{"formula": "Mn2SbBi", "sg": "R-3m", "case": "on the lattice of Sc2SbBi", "xc": "GGA-PBEsol", "aggregate compressional wave velocity VP [km s⁻¹]": 2.701, "S-wave velocity of the polycrystalline material [km s⁻¹]": 1.523, "elastic Debye temperature θD [K]": 171.8}
{"formula": "scandium antimonide", "sg": "#198", "xc": "PET-OMat-S (machine-learned potential)", "aggregate compressional wave velocity VP [km s⁻¹]": 4.570, "S-wave velocity of the polycrystalline material [km s⁻¹]": 2.659, "elastic Debye temperature θD [K]": 306.0}
{"formula": "PtCo₃Mn₄", "sg": "#123", "xc": "r²SCAN", "aggregate compressional wave velocity VP [km s⁻¹]": 5.789, "S-wave velocity of the polycrystalline material [km s⁻¹]": 3.224, "elastic Debye temperature θD [K]": 462.0}
{"formula": "CuMoO₄", "sg": "#65", "xc": "r²SCAN", "aggregate compressional wave velocity VP [km s⁻¹]": 5.959, "S-wave velocity of the polycrystalline material [km s⁻¹]": 3.367, "elastic Debye temperature θD [K]": 499.3}
{"formula": "CoPtMnGe", "sg": "#216", "xc": "r²SCAN", "remark": "doubtful: the cell is unstable against strain in DFT", "aggregate compressional wave velocity VP [km s⁻¹]": 4.719, "S-wave velocity of the polycrystalline material [km s⁻¹]": 2.280, "elastic Debye temperature θD [K]": 318.6}
{"formula": "ZnFe₄Ta", "sg": "#216", "xc": "HSE", "remark": "doubtful", "aggregate compressional wave velocity VP [km s⁻¹]": 4.386, "S-wave velocity of the polycrystalline material [km s⁻¹]": 2.061, "elastic Debye temperature θD [K]": 286.9}
{"formula": "ZnCdK₂F₆", "sg": "#225", "case": "in the unit cell of Rb₂CdZnF₆", "xc": "PET-MAD-S 1.6 (machine-learned potential)", "aggregate compressional wave velocity VP [km s⁻¹]": 4.942, "S-wave velocity of the polycrystalline material [km s⁻¹]": 2.548, "elastic Debye temperature θD [K]": 341.6}
{"formula": "Ti7FeN2", "sg": "Fm-3m", "xc": "HSE", "remark": "not the ground state; doubtful", "aggregate compressional wave velocity VP [km s⁻¹]": 7.272, "S-wave velocity of the polycrystalline material [km s⁻¹]": 3.709, "elastic Debye temperature θD [K]": 514.2}
{"formula": "AlIn₄P₃As₂", "sg": "#44", "xc": "GGA-PBEsol", "aggregate compressional wave velocity VP [km s⁻¹]": 4.755, "S-wave velocity of the polycrystalline material [km s⁻¹]": 2.591, "elastic Debye temperature θD [K]": 293.1}
{"formula": "Co₂Mg", "sg": "#227", "xc": "MACE-MPA-0 (machine-learned potential)", "aggregate compressional wave velocity VP [km s⁻¹]": 5.913, "S-wave velocity of the polycrystalline material [km s⁻¹]": 3.126, "elastic Debye temperature θD [K]": 437.2}
{"formula": "Ti6GeSb", "sg": "Pm-3", "xc": "MACE-MPA-0 (machine-learned potential)", "aggregate compressional wave velocity VP [km s⁻¹]": 5.682, "S-wave velocity of the polycrystalline material [km s⁻¹]": 2.981, "elastic Debye temperature θD [K]": 389.2}
{"formula": "AlAgPtSc", "sg": "#216", "case": "in the unit cell of ScPtCuAl", "xc": "MACE-MPA-0 (machine-learned potential)", "aggregate compressional wave velocity VP [km s⁻¹]": 4.885, "S-wave velocity of the polycrystalline material [km s⁻¹]": 1.955, "elastic Debye temperature θD [K]": 263.6}
{"formula": "antifluorite lithium oxide", "xc": "MACE-MPA-0 (machine-learned potential)", "aggregate compressional wave velocity VP [km s⁻¹]": 9.065, "S-wave velocity of the polycrystalline material [km s⁻¹]": 5.422, "elastic Debye temperature θD [K]": 877.0}
{"formula": "VSrF₆", "sg": "#225", "case": "in the unit cell of SrMoF₆", "xc": "PET-OMat-S (machine-learned potential)", "aggregate compressional wave velocity VP [km s⁻¹]": 4.550, "S-wave velocity of the polycrystalline material [km s⁻¹]": 2.418, "elastic Debye temperature θD [K]": 288.7}
{"formula": "Al₂Ga₂PSb₃", "sg": "#5", "xc": "GGA-PBEsol", "aggregate compressional wave velocity VP [km s⁻¹]": 4.749, "S-wave velocity of the polycrystalline material [km s⁻¹]": 2.694, "elastic Debye temperature θD [K]": 299.1}
{"formula": "WNb₆Si", "sg": "#200", "xc": "SevenNet-0 (machine-learned potential)", "aggregate compressional wave velocity VP [km s⁻¹]": 5.492, "S-wave velocity of the polycrystalline material [km s⁻¹]": 2.472, "elastic Debye temperature θD [K]": 319.5}